DFT results

- amorphous indium gallium zinc oxide with an atomic ratio of In:Ga:Zn = 1:1:2, O atom (bonded to 4 Zn; 3.04 Å from the defect) at an O vacancy holding one H (charge +1; as H on metal; the missing O was bonded to 2 In and 2 Zn; nearest metals Zn at 1.8 Å, In at 2.1 Å, In at 2.3 Å, Zn at 2.5 Å and In at 3.1 Å): HSE06 on r²SCAN geometries (remark: such values missed their lab check; a learned potential made the glass) oxygen-17 quadrupolar coupling C_Q -2.10 MHz
- cubic IrAl (Pm-3m, #221), free-standing wire, 1.84 nm across and running along [110],, 84-atom Al42Ir42 repeat unit, axial transport at 300 K: RPBE on rescaled r²SCAN geometries (remark: not checked against measurements; the k-mesh may miscount a channel) Sharvin conductance 11.1 G₀, conductance per unit cross-section in the ballistic limit 0.315 ×10¹⁵ S/m², area-normalized ballistic conductance relative to bulk 0.980, CRTA conductivity divided by the bulk value at identical τ 0.426
- SiCl2CH2CHCH2 adsorbed on the Si-terminated NiSi2(111) surface: optB88-vdW//rev-vdW-DF2 (remark: the same calculation in rev-vdW-DF2 missed its lab check) formation energy relative to CH4(g), SiH4(g), HCl(g) and H2(g) -0.45 eV
- dried amorphous SiO2, with strained, exposed Si and 1.4 free OH per nm², surface O atom (bonded to Si, and to Mo of the adsorbate; 0.2 Å below the adsorbate-free surface's top heavy atom) beside reacted MoOCl4 (inserted into a surface Si-O bond), coverage 0.69 per nm²: r²SCAN ΔSCF on r²SCAN+rVV10 geometries (remark: its lab check passed, but had no case like this; one small patch, and a learned potential made the glass; the surface is metastable, as it has a lower form; other products may be lower) O 1s XPS peak position on a binding-energy scale zeroed at the adsorbate-free surface's vacuum level and calibrated with one measured line 537.51 eV, ΔE_B(O 1s) relative to the substrate line -0.66 eV, O 1s core-level shift excluding final-state screening, relative to the same line of the substrate 0.87 eV, final-state term of ΔE_B(O 1s) relative to the substrate peak -1.53 eV
- gas-phase dissociative electron attachment e⁻ + W(CO)4(NCMe) → W(CO)4⁻ + MeCN, NCMe: acetonitrile: ωB97M-V//ωB97X-D3(BJ) (remark: not checked against measurements) reaction threshold energy from thermochemistry at 0 K -0.31 eV
- β-Si3N4, carbon replacing nitrogen (C_N), N Wyckoff position 2c (on the triad axis), defect charge: 0, unpaired electrons: 1, 1E20 defects/cc, mean over directions: PBEsol (partly with r²SCAN force constants) + T-matrix and Boltzmann transport (remark: the same calculation in r2SCAN missed its lab check; leaves out scattering by the defect's spin or reorientation; this method makes the pure crystal's conductivity far too high) Δ(1/κ) at 300 K 0.94 m K/kW
- clean m-HfO2(-111), surface O atom (bonded to 2 Hf, and to Si of the adsorbate; 0.1 Å above the adsorbate-free surface's top heavy atom) beside reacted SiH2(NHtBu)2 (split into C4H12NSi (on Hf and O) and C4H10N (on Hf)), areal coverage of 0.76 per square nanometer: r²SCAN on r²SCAN+rVV10 geometries (remark: other products may be lower) atoms-in-molecules (AIM) charge on O in the ground state -1.51 e, final-state Bader charge of O, including the core-hole charge -0.88 e
- adsorbed CH3CH2CH on the silicon-terminated (210) surface of HfSi (indexed with b < c < a): rev-vdW-DF2 smallest bond length between C of the adsorbate and Si of the surface 1.91 Å, smallest bond length between C of the adsorbate and Hf of the surface 2.33 Å, smallest bond length between H of the adsorbate and Hf of the surface 2.15 Å, maximum C–H bond distance in the adsorbate 1.15 Å, d(C–C) in the adsorbate 1.53 Å